First-principles data

Q: What does HSE06 give for Sc(CN<sub>2</sub>)F [C2/m]?
A: The formation energy is -1.65 eV per atom.

Q: What does r2SCAN+rVV10 give for TiRhAs [Pnma]?
A: The formation energy is -0.98 eV per atom.

Q: What does r2SCAN give for ordered Ba<sub>0.25</sub>Ca<sub>0.75</sub>ZrO<sub>3</sub> [Im-3]?
A: The formation energy is -3.57 eV per atom.

Task: estimate the r2SCAN+rVV10 result for BaSiSe<sub>3</sub> [Cmc2<sub>1</sub>].
Answer: formation energy -1.33 eV per atom

Task: estimate the LDA result for Ca<sub>3</sub>YTe<sub>4</sub> [Pm-3m].
Answer: formation energy -1.64 eV per atom

Q: What does r2SCAN+rVV10 give for K2AuP [Cmcm]?
A: The formation energy is -0.58 eV per atom.

Task: estimate the r2SCAN result for AsPO<sub>4</sub> [P2<sub>1</sub>].
Answer: formation energy -1.85 eV per atom

Task: estimate the r2SCAN result for Lu<sub>5</sub>Si<sub>3</sub> [P6<sub>3</sub>/mcm].
Answer: formation energy -0.76 eV per atom

Q: What does PBEsol give for Cu<sub>3</sub>S<sub>8</sub> [R-3]?
A: The formation energy is -0.08 eV per atom.

Q: What does HSE06+D3 give for ordered Sr<sub>0.5</sub>Ca<sub>0.5</sub>SeS [C2]?
A: The formation energy is -1.59 eV per atom.

Task: estimate the r2SCAN result for HoScB<sub>4</sub> [Pbam].
Answer: formation energy -0.63 eV per atom

Task: estimate the r2SCAN+rVV10 result for La<sub>7</sub>Lu [P6<sub>3</sub>/mmc].
Answer: formation energy 0.01 eV per atom

Task: estimate the r2SCAN+rVV10 result for LaGa2I5 [P21/m].
Answer: formation energy -1.00 eV per atom

Task: estimate the HSE06+D3 result for Ba<sub>2</sub>O(CN<sub>2</sub>) [R-3m].
Answer: formation energy -1.47 eV per atom

Task: estimate the r2SCAN result for Mn3GaC [Pm-3m].
Answer: formation energy -0.16 eV per atom

Task: estimate the r2SCAN result for NaTaCl<sub>6</sub> (sodium tantalum chloride) [P4<sub>2</sub>/mcm].
Answer: formation energy -1.68 eV per atom
Measurements on NaTaCl6 (phase not stated) find a formation enthalpy of -1288.6 kJ/mol, or -1.6694 eV/atom (single crystal, 298 K).

Q: What does r2SCAN+rVV10 give for CsRaSb [Pnma]?
A: The formation energy is -0.94 eV per atom.

Task: estimate the PBE result for SrRh2B2 [I4/mmm].
Answer: formation energy -0.53 eV per atom

Task: estimate the PBEsol result for TaPt [P4/mmm].
Answer: formation energy -0.67 eV per atom

Task: estimate the LDA result for RbBiTi<sub>2</sub>O<sub>6</sub> [Pm].
Answer: formation energy -2.74 eV per atom

Q: What does PBEsol give for Sc<sub>5</sub>Zr<sub>3</sub>In<sub>4</sub>N<sub>4</sub> [P3m1]?
A: The formation energy is -1.29 eV per atom.

Q: What does r2SCAN give for TlPbLuF6 [F-43m]?
A: The formation energy is -3.14 eV per atom.

Q: What does PBE give for YCoAl<sub>2</sub> [Cmcm]?
A: The formation energy is -0.54 eV per atom.

Task: estimate the r2SCAN+rVV10 result for PdScO<sub>2</sub> [P6<sub>3</sub>/mmc].
Answer: formation energy -2.47 eV per atom